We ran DD-PBE0 on HSE06 geometries on the Sr_Zr–Ta_Zr complex in baddeleyite (ZrO2) (charge -2, spin 1/2, about C1 symmetry, nucleus: O with 1 Ta at 1.95 Å, 1 Zr at 1.98 Å and 1 Sr at 2.29 Å, 1.95 Å from the atom with the most spin) and found that its a_iso(¹⁷O) is 1.69 MHz, its ¹⁷O dipolar hyperfine coupling T (A∥ = a_iso + 2T) is -1.62 MHz, its electric quadrupole interaction constant eQV_zz/h of O-17 is 2.34 MHz and its spin density integrated over the atom's Voronoi cell is 0.013 electrons.